Calculated properties

1. polar o-HfO2 with 12.5% of the cations replaced by Y and 3.12% of the O sites left vacant as compensation, (111) growth plane, +2% biaxial strain, disorder represented by a single quasi-random Hf28Y4O62 supercell: r2SCAN+rVV10 Z*(Y), mean 3.93 e, Z*(Hf), mean 5.13 e, Z*(O), mean -2.57 e
2. Hf0.5Zr0.5O2 with the monoclinic P21/c structure, Y acceptors on 6.25% of the cation sublattice, O-site vacancies (1.56%) providing charge compensation, Hf15Zr15Y2O63 SQS supercell, one configuration, matched to the polar phase's (001) plane at -2% biaxial strain, own lowest-energy orientation: r2SCAN+rVV10 Z*(Y), mean 3.93 e, Z*(Hf), mean 5.15 e, Z*(Zr), mean 5.23 e, Z*(O), mean -2.60 e
3. P42/nmc tetragonal HfO2, Y on 6.25% of cation sites, compensating O vacancies on 1.56% of O sites, Hf30Y2O63 SQS supercell, one configuration, matched to the polar phase's (001) plane at 0% biaxial strain, own lowest-energy orientation: r2SCAN+rVV10 (remark: the tetragonal cell is distorted, and is tetragonal only on average) Z*(Y), mean 3.96 e, Z*(Hf), mean 5.19 e, Z*(O), mean -2.60 e
4. monoclinic (P21/c) ZrO2 with Y on 6.25% of the cation sites and Nb on 6.25% of the cation sites, clamped to the polar phase's (001) plane at -2% biaxial strain, in its own lowest orientation, one quasi-random Zr28Y2Nb2O64 cell: r2SCAN+rVV10 Z*(Y), mean 4.02 e, Z*(Zr), mean 5.33 e, Z*(Nb), mean 6.31 e, Z*(O), mean -2.66 e